DFT results

1. (110) MnCoGa surface in I4mm, film thickness 4.2 Å: HSEsol net magnetization 1.80 μB/atom
2. SrIrGaO6 in P312: SevenNet-0 (machine-learned potential) elastic tensor component C44 31.27 GPa, Voigt-Reuss-Hill Poisson ratio ν_VRH 0.355, longitudinal acoustic velocity (polycrystalline average) 4.539 km s⁻¹, aggregate shear-wave velocity VS 2.150 km s⁻¹, elastic Debye temperature θD 298.4 K
3. (101) Ni₈Sb surface in I4/mmm, film thickness 12.9 Å: DFT-PBEsol E_surf 2.27 J m-2
4. VSn2 in I4/mcm, (100) surface, 10.0 Å film: HSE12s electron work function 4.61 eV
5. TaW5 in C2/m, (100) surface, 9.5 Å film: DFT-HSE06 electron work function 4.06 eV
6. ScRhCu₂ in I4/mmm: PET-OMAD-S (machine-learned potential) volume per atom 13.7 Å³ per atom
7. Ga5AlSb6 in Pmm2, neutral H interstitial, 24-atom cell: DFT-HSE06 (remark: doubtful) calculated maximum gap around the Fermi energy 0.573 eV
8. TiTaMo₂ in P4/mmm, vanadium substituting for Ta, sublattice concentration 1/8: DFT-r2SCAN DOS near EF (about ±0.4 eV) 1.172 states/eV per atom